First-principles data

At the LAK on r2SCAN geometries level, an O atom (bonded to 3 In and 1 Zn at 2.02 to 2.19 Å) in amorphous InGaZnO4 with a low mass density of 5.53 g cm⁻³ (sample 2, generated by quenching, no defect introduced) (remark: such values missed their lab check; a learned potential made the glass) shows a ¹⁷O NMR quadrupolar coupling parameter C_Q of -2.07 MHz.